HSE06 on r2SCAN geometries predicts that an O atom (bonded to 2 In and 1 Ga; 2.79 Å from the defect) at an O vacancy holding one H (charge +1; as H on metal; the missing O was bonded to 3 In and 1 Ga; nearest metals Ga at 1.9 Å, In at 2.2 Å, In at 2.4 Å, In at 2.6 Å and Zn at 3.3 Å) in amorphous InGaZnO4 of low density (5.53 g/cm³) (remark: such values missed their lab check; a learned potential made the glass; includes a lasting rearrangement of the glass; the sign means little, as η is near 1) has a quadrupole coupling C_Q of ¹⁷O of 4.59 MHz. r2SCAN+rVV10 predicts that P_S in 1T-HfS2 has a unpaired electrons (charge +3) of 0.0, a unpaired electrons (charge +1) of 0.0, a unpaired electrons (charge 0) of 1 and a unpaired electrons (charge -1) of 0.0. rev-vdW-DF2 gives the bond scission of adsorbed CH3CH that gives CH3C* and H* on rhodium (111) (remark: not checked against measurements) a reaction energy (each species adsorbed separately) of -0.79 eV. scalar-relativistic MP2 gives an isolated neutral Ti–Hf atom pair (lowest electronic state found, head-on collision, by centre-of-mass energy) (remark: not checked against measurements; lacks spin-orbit coupling, which matters here; less sure, as one determinant describes the pair poorly; far from CCSD(T), as second order isn't enough) a distance of closest approach (at 1 eV) of 1.642 Å. transition-state theory on optB88-vdW//r2SCAN+rVV10 predicts that the reaction [C4H9S]* + Ru(tmm)(CO)3 → [C4H9S]Ru(tmm)(CO)2* + CO (Ru(tmm)(CO)3 = tricarbonyl(trimethylenemethane)ruthenium) at a full inhibitor layer of butanethiol (bound by BuSH + OH* → C4H9S* + H2O; 3.3 per nm²) on amorphous HfO2 with 6.7 OH/nm² (1.19 nm² cell, gas at 10 Pa) (remark: not checked against measurements; an unconfirmed saddle; one patch of a glass that a learned potential made; with estimated vibrations) has a Arrhenius activation energy of the reaction from the adsorbed state (250 °C) of 1.57 eV, a log10 of the rate constant of the reaction from the adsorbed state in s⁻¹ (250 °C) of -1.4, a log10 of the reverse rate constant in s⁻¹ (250 °C) of 7.1 and a log10 of the reaction probability per collision (250 °C) of -12.0. scalar-relativistic r2SCAN gives an isolated neutral Fe–La atom pair (lowest electronic state found, head-on collision, by centre-of-mass energy) (remark: not checked against measurements) a distance of closest approach (at 300 eV) of 0.848 Å, a distance of closest approach (at 1000 eV) of 0.623 Å and a distance of closest approach (at 3000 eV) of 0.4486 Å. DFT (r2SCAN) gives bulk SiGe (F-43m) in which 3.12% of the germanium sites are occupied by phosphorus (impurity density 7.3×10²⁰ cm⁻³) (ordered alloy, periodic array of neutral dopants, at the undoped r2SCAN lattice, no spin-orbit coupling) (remark: not checked against measurements) a band velocity relative to the undoped band's (corrected for the array's band folding, at the Fermi surface) of 0.95, a spectral weight kept by the unfolded band (at the Fermi surface) of 88 %, a share of the band on P (at the Fermi surface) of 5.5 % and a share of the band on the replaced atom before doping (at the Fermi surface) of 1.6 %. DFT (r2SCAN) predicts that a Zn atom (bonded to 4 O; 2.31 Å from the defect) at an O vacancy (charge +2; the missing O was bonded to 1 In and 3 Zn; nearest metals Zn at 2.0 Å, Zn at 2.3 Å, In at 2.6 Å, Zn at 2.7 Å and Zn at 3.3 Å) in amorphous InZnO_x (In/Zn = 1/3) (remark: such values missed their lab check; a learned potential made the glass) has a quadrupole coupling C_Q of ⁶⁷Zn of 41.1 MHz and a field-gradient asymmetry η of 0.56. DFT (r2SCAN) predicts that an In atom (bonded to 6 O; 3.62 Å from the defect) at interstitial H (charge +1; as a hydroxyl; nearest metals Zn at 2.3 Å, Zn at 2.6 Å, In at 2.6 Å, In at 2.6 Å and Ga at 2.8 Å) in a-InGaZnO (In:Ga:Zn = 5:1:3) (remark: not checked against measurements; a learned potential made the glass; without the cell's charged background, about 0.2 eV higher per unit of positive charge; with the core hole its sign may differ) has an initial-state In 1s binding-energy shift (relative to its element's mean in the defect-free film) of -0.04 eV and an initial-state In 1s binding-energy shift (relative to the same atom without the defect) of 0.04 eV. ωB97M-V//ωB97X-D3(BJ) predicts that the gas-phase dissociative electron attachment e⁻ + Sn(tBu)(NMe2)3 → Sn(tBu)(NMe2)2 + NMe2⁻ (remark: not checked against measurements) has a thermochemical threshold energy at 0 K of 2.02 eV. transition-state theory on optB88-vdW//r2SCAN+rVV10 predicts that bis(cyclopentadienyl)ruthenium adsorbed on Si(100)-(2×1) with H-Si-Si-H surface dimers (one H per dimer atom) (1.18 nm² cell) (remark: not checked against measurements) has a Arrhenius activation energy of molecular desorption (250 °C) of 0.59 eV, a log10 of the rate constant of molecular desorption in s⁻¹ (150 °C) of 9.2, a log10 of the rate constant of molecular desorption in s⁻¹ (250 °C) of 10.6, a log10 of the rate constant of molecular desorption in s⁻¹ (350 °C) of 11.5 and a log10 of the rate constant of molecular desorption in s⁻¹ (450 °C) of 12.1. DFT (r2SCAN) predicts that an In atom (bonded to 5 O; 3.58 Å from the defect) at an O vacancy (charge +2; the missing O was bonded to 1 Ga and 2 Zn; nearest metals Zn at 2.0 Å, Ga at 2.1 Å, Zn at 2.3 Å, In at 3.5 Å and Ga at 3.6 Å) in a-InGaZnO (In:Ga:Zn = 4:2:3) (remark: not checked against measurements; a learned potential made the glass; without the cell's charged background, about 0.2 eV higher per unit of positive charge; with the core hole its sign may differ) has an initial-state In 1s binding-energy shift (relative to its element's mean in the defect-free film) of -0.01 eV and an initial-state In 1s binding-energy shift (relative to the same atom without the defect) of 0.17 eV. HSE06-D3(BJ)//r2SCAN+rVV10 predicts that the reaction BuSH → SBu* + H* (by S-H scission; BuSH = butanethiol) on hydroxylated monoclinic ZrO2(-111), with 4.5 bridging OH per nm² (1.33 nm² cell) (remark: r2SCAN+rVV10 missed its lab check on barriers; includes a rearrangement of the surface) has an activation barrier (from the adsorbed state) of 0.19 eV. DFT (r2SCAN) gives fcc Cu(100) with 7.8 nm⁻² of Al, randomly deposited and then annealed (mean of 2 samples, 102 Å² surface cell) (remark: not checked against measurements; the added atoms have clustered) a fraction of reflected electrons that keep their in-plane wavevector of 0.28 and a fraction of electrons reflected into another band of 0.00. DFT (r2SCAN) predicts that an O atom (bonded to 1 In and 3 Ga; to 3 Ga without the defect; 3.69 Å from the defect) at interstitial H (charge -1; as H on metal; nearest metals Ga at 1.6 Å, In at 1.9 Å, Ga at 2.7 Å, Zn at 3.1 Å and Ga at 3.2 Å) in a-InGaZnO (In:Ga:Zn = 2:2:1) (remark: not checked against measurements; a learned potential made the glass; usually not the lowest form at this charge; without the cell's charged background, about 0.2 eV higher per unit of positive charge; with the core hole its sign may differ) has an initial-state O 1s binding-energy shift (relative to its element's mean in the defect-free film) of -0.31 eV and an initial-state O 1s binding-energy shift (relative to the same atom without the defect) of -0.09 eV. optB88-vdW//r2SCAN+rVV10 gives the reaction N-H* + SiMe3Cl → N-SiMe3* + HCl (SiMe3Cl = chlorotrimethylsilane) on NH2/NH-terminated amorphous Si3N4 (4.3 NH2/nm², 4.3 NH/nm²) (1.16 nm² cell) (remark: not checked against measurements; its edge-sharing tetrahedra may be unusually reactive; one patch of a glass that a learned potential made; the adsorbed by-product has given its proton to another atom; the slab has a lower form) a reaction energy (from the separated reactants to the adsorbed products) of -0.76 eV and a desorption energy of the gaseous product of 0.77 eV. RPBE + defect scattering theory gives Zn on Co's site in CoSi (P213) (remark: not checked against measurements; only the initial slope, as a whole at.% may add far less; may not be converged with the cell's size) a residual resistivity in the dilute limit of 602 μΩ cm per at.%. DFT (r2SCAN) predicts that an O atom (bonded to 4 Ga; 3.27 Å from the defect) at an O vacancy (charge +2; the missing O was bonded to 3 Ga; nearest metals Ga at 1.7 Å, Ga at 2.0 Å, Ga at 2.0 Å, Ga at 3.0 Å and Ga at 3.5 Å) in amorphous Ga2O3 (remark: not checked against measurements; a learned potential made the glass; includes a lasting rearrangement of the glass; without the cell's charged background, about 0.2 eV higher per unit of positive charge; with the core hole its sign may differ) has an initial-state O 1s binding-energy shift (relative to its element's mean in the defect-free film) of 0.01 eV and an initial-state O 1s binding-energy shift (relative to the same atom without the defect) of -0.03 eV. ωB97M-V/SMD//B3LYP-D4 with no outer waters gives the ligand exchange reaction [Pt(H2O)4]²⁺ + C6H5N3 → [Pt(C6H5N3)(H2O)3]²⁺ + H2O in water (ligand, in any protonation state: benzotriazole) (remark: this method missed its lab check; the method's mean absolute error on like measurements is 8.1 log units) a log10 of the binding constant at 25 °C of 10.8 and a standard Gibbs energy of reaction at 25 °C of -61.7 kJ/mol. RPBE//r2SCAN+rVV10 predicts that the etch step *AlCl + *OH + HCl(g) → *AlCl-Cl + H2O(g) (HCl turning OH into H2O) on chlorinated α-Al2O3(0001), with 5.1 terminal Cl and 5.1 bridging OH per nm² (1.37 nm² cell) (remark: not checked against measurements; includes a rearrangement after desorption) has an overall barrier (largest rise from any state to a later one, desorption included) of 1.77 eV. rev-vdW-DF2 predicts that atomic I adsorbed on Al-terminated θ-CuAl2(001) precovered with 10.9 Al per nm² (1.46 nm² cell) has a shortest bond from adsorbate I to surface Al of 2.67 Å. ωB97M-V/SMD//B3LYP-D4 gives the rupture of the Si–N linkage of Si(NH2)2F–NHSiH3 (a molecular model of silicon nitride) by H3PO4 and H3O⁺ acting together in water (3 further explicit waters, etchant at 1 mol/L, its parts already together, associative path) (remark: this method missed its lab check) a Gibbs energy of the reactant complex relative to the separated reactants (25 °C) of -15.6 kJ/mol, a Gibbs energy of the first intermediate relative to the separated reactants (adduct, 25 °C) of -45.0 kJ/mol, a Gibbs energy of the second transition state relative to the separated reactants (3 H transfers, 25 °C) of -37.4 kJ/mol, a Gibbs energy of the second intermediate relative to the separated reactants (adduct, 25 °C) of -84.7 kJ/mol, a Gibbs energy of the third transition state relative to the separated reactants (Si-O forms, 25 °C) of -41.7 kJ/mol and a Gibbs energy of the third intermediate relative to the separated reactants (adduct, 25 °C) of -87.9 kJ/mol. PBE0-D3(BJ)/SMD//B3LYP-D4 with 12 explicit outer waters predicts that the aqueous equilibrium [Fe(H2O)6]²⁺ + C2H8N2 ⇌ [Fe(C2H8N2)(H2O)4]²⁺ + 2 H2O (ligand, in any protonation state: ethylenediamine) (remark: the same calculation in ωB97M-V/SMD missed its lab check; the method's mean absolute error on like measurements is 2.2 log units; a structure keeps a stray imaginary mode) has a log10 of the binding constant at 25 °C of 9.7. PBEsol on HSE06 geometries predicts that Al on Si's site next to a vacancy of C in 4H-SiC (P63mc) (4H polytype, charge -2, spin 1/2, on the hexagonal site of Si and the quasi-cubic site of C, about Cs symmetry, nucleus: Si with 3 C at 1.90 to 1.94 Å, with the most spin, mean of 2 alike) (remark: the isotropic part lacks core polarization) has an isotropic ²⁹Si hyperfine coupling a of -299 MHz and an axial ²⁹Si hyperfine coupling b (A∥ = a + 2b) of -26.9 MHz.